Calculated properties

HSE06 hybrid DFT gives the yttrium–magnesium complex (YHf–MgHf) in baddeleyite-type hafnium oxide (charge 0, spin 1/2, about C1 symmetry, nucleus: O with 1 O at 1.32 Å, 1 Hf at 2.26 Å and 1 Y at 2.39 Å, 1.32 Å from the atom with the most spin) (remark: the sign means little, as η is near 1) a quadrupole coupling eQVzz/h of ¹⁷O of -14.6 MHz and a field-gradient asymmetry η of 0.94. r²SCAN on HSE06 geometries gives the germanium–chlorine complex (GeAl–ClO) in corundum (alumina) (charge -1, spin 1/2, about C1 symmetry, nucleus: O with 4 Al at 1.87 to 1.99 Å, 2.78 Å from the atom with the most spin, mean of 2 alike) a quadrupole coupling eQVzz/h of ¹⁷O of 2.37 MHz and a net spin on the atom (in its Voronoi cell) of 0.053 electrons.